{"compound": "the reaction NO* → N* + O* on Mo(110)", "method": "harmonic transition-state theory on RPBE//rev-vdW-DF2", "remark": "no saddle was found on the path", "log10 of the forward rate constant in s⁻¹ (200 °C)": 13.0, "log10 of the forward rate constant in s⁻¹ (300 °C)": 13.1, "log10 of the forward rate constant in s⁻¹ (400 °C)": 13.1, "log10 of the backward rate constant in s⁻¹ (300 °C, per site at unit coverages)": -14.2}
{"compound": "COH* → OH* + C* on Ru(10-15)", "method": "harmonic transition-state theory on optB88-vdW//rev-vdW-DF2", "remark": "the same calculation in rev-vdW-DF2 missed its lab check on barriers", "log10 of the forward rate constant in s⁻¹ (200 °C)": 9.0, "log10 of the forward rate constant in s⁻¹ (300 °C)": 9.6, "log10 of the forward rate constant in s⁻¹ (400 °C)": 10.0, "log10 of the backward rate constant in s⁻¹ (300 °C, per site at unit coverages)": 1.3}